First-principles data

| compound | system | functional | remark | shortest bond length Zn-O [Å] | longest bond length Zn-O [Å] | bond length Zn-S (to the adsorbate) [Å] |
|---|---|---|---|---|---|---|
| hydroxylated wurtzite ZnO(0001), with 5.6 bridging OH per nm² | surface Zn atom (bonded to 3 O, and to S of the adsorbate; 1.3 Å below the adsorbate-free surface's top heavy atom) beside intact adsorbed EtSH, coverage 0.92 per nm² | r2SCAN+rVV10 | the slab has an unscreened polarization field; at best metastable, as a reacted form is lower; a bond of the surface opens | 1.93 | 1.97 | 2.44 |